Simulation summary

According to DFT (r2SCAN), NiInCa2O5 in Ima2, #46 has a largest on-site spin moment of 1.080 μB.
At the PBE+U level, Fe3Mn4LiO12 in Im-3, #204 shows a largest on-site spin moment of 4.260 μB.
According to r²SCANh, MgMnSe2 in P-4m2 (at 1.5 GPa) has a largest on-site spin moment of 4.398 μB.
According to WC, Ba3Mn2O8 in R-3m (+1.5% uniaxial strain along [0001]) has a largest on-site spin moment of 1.548 μB.
According to DFT (r2SCAN), GaFeCs2S4 in C2, #5 has a largest on-site spin moment of 3.626 μB.
According to WC, Ruddlesden-Popper MnSr2O4 (remark: not the ground state) has a largest on-site spin moment of 2.538 μB. In the lab, it shows an ordered moment of 2.42 μB (K2NiF4 type, for Mn, along c, neutron diffraction).
At the DFT (r2SCAN) level, MnZnC2O6 in R-3 shows a largest on-site spin moment of 4.576 μB.
According to DFT (r2SCAN), FeAuMnO4 in Pnma, #62 has a largest on-site spin moment of 4.030 μB.